Simulation summary

Calculations on Y5Si2Bi2 in Cmce, no. 64 with r2SCAN+rVV10 yield a lightness (L*) of 72, an a* of 0.00, a CIELAB b* of 7 and a CIE 1976 a,b chroma of 7.
With r²SCAN, we obtain for NbNiPt2 in Pmmn a lightness (L*) of 81, an a* of 0.00, a CIELAB b* of -1 and a CIE 1976 a,b chroma of 1.
With r²SCAN, we obtain for NiPdPt4 in P4/mmm, no. 123 a lightness (L*) of 88, an a* of 1, a CIELAB b* of 4 and a CIE 1976 a,b chroma of 4.
With r²SCAN, we obtain for VNi2Pt in I4/mmm, no. 139 a lightness (L*) of 86, an a* of 1, a CIELAB b* of -3 and a CIE 1976 a,b chroma of 3.
Calculations on ThAg5 in F-43m with r²SCAN yield a lightness (L*) of 81, an a* of -1, a CIELAB b* of 3 and a CIE 1976 a,b chroma of 3.
Calculations on Hf2FeGa in P4/mmm, no. 123 with r²SCAN yield a lightness (L*) of 78, an a* of -3, a CIELAB b* of 2 and a CIE 1976 a,b chroma of 3.
With r²SCAN, we obtain for Zr6Tl2H in Fm-3m, no. 225 a lightness (L*) of 79, an a* of -1, a CIELAB b* of 5 and a CIE 1976 a,b chroma of 6.
Calculations on Ca4AuZn3 in Pmm2, no. 25 with r²SCAN yield a lightness (L*) of 86, an a* of 4, a CIELAB b* of 8 and a CIE 1976 a,b chroma of 9.